Within r2SCAN, Rb5Au2I (#140) is found to have a mean Bader basin volume (Rb) of 36.7 Å³, a mean Bader basin volume (Au) of 51.0 Å³ and a mean Bader basin volume (I) of 69.3 Å³.
Within r2SCAN, Ta5W6Mo (#71) is found to have a mean Bader basin volume (Ta) of 14.6 Å³, a mean Bader basin volume (W) of 18.5 Å³ and a mean Bader basin volume (Mo) of 15.5 Å³.
Within r²SCAN+U, Ba2NbVO6 (#139) is found to have a mean Bader basin volume (Ba) of 20.8 Å³, a mean Bader basin volume (Nb) of 8.9 Å³, a mean Bader basin volume (V) of 8.0 Å³ and a mean Bader basin volume (O) of 12.4 Å³.
Sc8NiAu2 (#12) was studied in r2SCAN, where its mean Bader basin volume (Sc) equals 14.2 Å³, its mean Bader basin volume (Ni) equals 38.0 Å³ and its mean Bader basin volume (Au) equals 39.6 Å³.
Within r²SCAN+U, CoRuO4 (I41md) is found to have a mean Bader basin volume (Co) of 7.1 Å³, a mean Bader basin volume (Ru) of 9.8 Å³ and a mean Bader basin volume (O) of 10.1 Å³.
Hg2AsCl2 (C2/m) was studied in r²SCAN+rVV10, where its mean Bader basin volume (Hg) equals 24.9 Å³, its mean Bader basin volume (As) equals 22.2 Å³ and its mean Bader basin volume (Cl) equals 27.4 Å³.
Ti6NiPt5 (#12) was studied in r2SCAN, where its mean Bader basin volume (Ti) equals 9.9 Å³, its mean Bader basin volume (Ni) equals 15.0 Å³ and its mean Bader basin volume (Pt) equals 21.2 Å³.
Within r²SCAN+U, Li2Al2CrSbO8 (#8) is found to have a mean Bader basin volume (Li) of 2.8 Å³, a mean Bader basin volume (Al) of 3.2 Å³, a mean Bader basin volume (Cr) of 7.5 Å³, a mean Bader basin volume (Sb) of 9.1 Å³ and a mean Bader basin volume (O) of 13.2 Å³.
Ba4Zn2Si21 (#40) was studied in r2SCAN, where its mean Bader basin volume (Ba) equals 26.0 Å³, its mean Bader basin volume (Zn) equals 17.1 Å³ and its mean Bader basin volume (Si) equals 20.2 Å³.
Within r2SCAN, PbTh(AsO4)2 (#12) is found to have a mean Bader basin volume (Pb) of 22.6 Å³, a mean Bader basin volume (Th) of 18.6 Å³, a mean Bader basin volume (As) of 8.1 Å³ and a mean Bader basin volume (O) of 17.1 Å³.
Within r²SCAN+rVV10, LiSr2InI6 (#146) is found to have a mean Bader basin volume (Li) of 4.4 Å³, a mean Bader basin volume (Sr) of 20.8 Å³, a mean Bader basin volume (In) of 31.6 Å³ and a mean Bader basin volume (I) of 55.5 Å³.
Within r2SCAN, ZrMoC2 (#166) is found to have a mean Bader basin volume (Zr) of 10.9 Å³, a mean Bader basin volume (Mo) of 11.6 Å³ and a mean Bader basin volume (C) of 11.8 Å³.